Computed values

Ba5CuZn4 in P4/mmm / WC / ΔH_f: 0.01 eV/atom
tetragonal Ti2TaW5 in P42/mmc / DFT-r2SCAN / ΔH_f: 0.00 eV/atom
trigonal Li2TeCl6 in P-31m, P-31m order with 33% unlike pairs / rev-vdW-DF2 / ΔH_f: -0.97 eV/atom
Ti4Co3IrAs4 in P-43m / PET-OMat-S (machine-learned potential) / ΔH_f: -0.81 eV/atom
tetragonal Nb8V in I4/mmm / PET-MAD-S 1.6 (machine-learned potential) / ΔH_f: 0.01 eV/atom
monoclinic Ba3Zn4Ge2 in C2/m / DFT-r2SCAN / ΔH_f: -0.45 eV/atom
cubic Pd3Al in Fm-3m / PET-OMat-S (machine-learned potential) / ΔH_f: -0.59 eV/atom
triclinic Hf4NbWSe6Te6 in P1 / vdW-DF (remark: doubtful: it includes the strain energy of another functional's geometry) / ΔH_f: -0.81 eV/atom
trigonal ordered Ge0.4Sn0.6S0.4Se1.6 in P3m1 / r2SCAN-L (remark: doubtful: it includes the strain energy of another functional's geometry) / ΔH_f: -0.29 eV/atom
W3Mo5 in Imm2 / DFT-HSE06 / ΔH_f: 0.00 eV/atom
orthorhombic LiMnN in Pmn21 / DFT-PBEsol / ΔH_f: -0.58 eV/atom
monoclinic Cd3Sn3S4Se2 in C2/m / DFT-PBEsol / ΔH_f: -0.47 eV/atom